Calculated properties

[r2SCAN+rVV10] lead selenide (PbSe3) (P21/m, monoclinic), (001) face, Se termination above Pb and, on the other side, Se termination above Se and Se: avg. surface energy γ_s = 0.22 J m-2, mean tensile surface stress τ (in-plane average) = 0.0 N/m
[r2SCAN+rVV10] CdZn4Te4Se (Imm2), (010) surface, ending in Te over Zn and Zn and, on the other side, ending in Te over Zn and CdSe: avg. surface energy γ_s = 0.42 J m-2, mean tensile surface stress τ (in-plane average) = 0.5 N/m
[DFT (r2SCAN)] Hg2SnSiP4(101) (I-4, tetragonal), a half-occupied layer of P termination above Hg, P and Sn and, on the other side, a half-occupied layer of P termination above Hg: avg. surface energy γ_s = 0.65 J m-2, mean tensile surface stress τ (in-plane average) = 0.9 N/m
[DFT (r2SCAN)] intermetallic YMgAl(0001) (P-62m, hexagonal), Y3Al termination above Mg3Al2 and, on the other side, Mg3Al2 termination above Y3Al: avg. surface energy γ_s = 1.37 J m-2, mean tensile surface stress τ (in-plane average) = 0.2 N/m
[DFT (r2SCAN)] cubic SrNbO3(210), NbO2 termination above SrO and, on the other side, SrO termination above NbO2: avg. surface energy γ_s = 1.41 J m-2, mean tensile surface stress τ (in-plane average) = 0.1 N/m
[DFT (r2SCAN)] Sr3VO6 (Cmc21), (110) surface, ending in O over Sr and O: avg. surface energy γ_s = 0.62 J m-2, unoccupied surface-state depth (E_c − E_ss) = 0.50 eV, mean tensile surface stress τ (in-plane average) = 0.5 N/m
[DFT (r2SCAN)] intermetallic NiRh4Al3(100) (P4/mmm, tetragonal), Rh2Al2 termination above NiRh2Al and, on the other side, NiRh2Al termination above Rh2Al2: avg. surface energy γ_s = 2.17 J m-2, mean tensile surface stress τ (in-plane average) = 3.2 N/m
[DFT (r2SCAN)] cubic perovskite CsSrF3(210), SrF2 termination above CsF and, on the other side, CsF termination above SrF2: avg. surface energy γ_s = 0.50 J m-2, occupied surface-state level above the bulk VBM = 0.90 eV, mean tensile surface stress τ (in-plane average) = 0.4 N/m
[DFT (r2SCAN)] intermetallic HoNiAl(11-21) (P-62m, hexagonal), 2 Ni termination above 2 Ho and, on the other side, NiAl termination above Ho: avg. surface energy γ_s = 1.45 J m-2, mean tensile surface stress τ (in-plane average) = 1.0 N/m
[DFT (r2SCAN)] barium aluminum germanide (Ba7Al4Ge9) (Fmm2, orthorhombic), (131) face, Ge termination above Ba, Ge and Ba and, on the other side, Ba termination above BaAlGe: avg. surface energy γ_s = 0.64 J m-2, mean tensile surface stress τ (in-plane average) = 0.6 N/m
[DFT (r2SCAN)] double perovskite Cs2NaBiF6(100), Cs2F2 termination above NaBiF4 and, on the other side, NaBiF4 termination above Cs2F2: avg. surface energy γ_s = 0.28 J m-2, mean tensile surface stress τ (in-plane average) = 0.8 N/m
[DFT (r2SCAN)] intermetallic MgPdAgGa(100) (F-43m, cubic), PdAg termination above MgGa and, on the other side, MgGa termination above PdAg: avg. surface energy γ_s = 1.25 J m-2, mean tensile surface stress τ (in-plane average) = 1.8 N/m